Simulation summary

According to RS-DDH, Na2CsAsSe4 in I-42m has a theoretical band gap of 2.71 eV. According to DFT-r2SCAN, Ni3Ru4Rh in P2/m has a density of states within about 0.2 eV of the Fermi level of 1.278 states/eV per atom, a shear modulus (Hill average) of 143.5 GPa, a Young's modulus (Hill average) of 367.8 GPa, a Poisson's ratio (Hill average) of 0.282, a longitudinal speed of sound in a polycrystal of 6.472 km/s and a transverse speed of sound in a polycrystal of 3.568 km/s. According to DFT-PBEsol, Tm2O2Te in P-3m1 has a volume of 18.3 Å³/atom. According to r2SCAN+rVV10, Co5RuW2 in Amm2 has a density of states within about 0.2 eV of the Fermi level of 0.848 states/eV per atom. At the DFT-HSE06 level, Cu2ZnSiS4 in Pc (-4.5% biaxial strain in the (001) plane) shows a theoretical smallest direct gap of 2.971 eV, an energy relative to the unstrained cell of 34.42 meV/atom and a mean in-plane stress, positive in tension of -5.871 GPa. Experiment gives unstrained Cu2ZnSiS4 (wurtz-stannite, Pmn21) a smallest direct gap of 3.48 eV (single crystal, E parallel to c, extrapolated to 0 K, piezoreflectance). According to DFT-HSE06, HgB2GeO6 in R-3 has a theoretical smallest direct gap of 4.098 eV. According to DFT-r2SCAN, RuTiHf2 in P4/mmm (ε_biax = -1.5% in the (001) plane) has a density of states within about 0.2 eV of the Fermi level of 1.097 states/eV per atom, a mean Fermi velocity of 3.164 10⁵ m/s and a mean in-plane stress, positive in tension of -3.933 GPa. At the vdW-DF-cx level, ordered Mg0.5Cd0.5Se in Amm2 (ε_biax = +0.5% in the (100) plane) shows a volume of 28.4 Å³/atom. According to DFT (LDA), In2B2As3Sb in Fmm2 (at 1 GPa) has a density of states within about 0.2 eV of the Fermi level of 0.056 states/eV per atom. According to SevenNet-l3i5 (machine-learned potential), CaPdSe2O6 in C2/c has a lowest optical phonon at the zone centre (negative if imaginary) of 47.21 cm⁻¹. At the r2SCAN+SOC level, Hf3B2 in P4/mbm (lattice parameters set to Ta3B2 values) shows a theoretical band gap of 0.00 eV. At the MS1 level, Al5InP2As4 in P3m1 (at 1 GPa) shows a hole mass (harmonic mean over directions) of 0.292 m_e. According to MACE-MPA-0 (machine-learned potential), ordered Mg0.75Zn0.25Se0.75Te0.25 in Pmm2 has a volume of 27.9 Å³/atom. According to DFT-r2SCAN, monoclinic NbFeO4 in P2/c (ε_biax = +2% in the (001) plane) (remark: doubtful) has a hole mass (harmonic mean over directions) of 1.101 m_e. At the DFT-PBEsol level, MgSnSb2 in I-42d shows a shear modulus (Hill average) of 15.74 GPa, a Young's modulus (Hill average) of 41.67 GPa, an elastic constant C11 of 52.88 GPa, an elastic constant C12 of 32.50 GPa and an elastic constant C13 of 32.59 GPa. According to mTASK, a sheet of Ge2Bi2Se5 (+0.5% in-plane biaxial strain) has a mean electron effective mass of 0.15 m_e.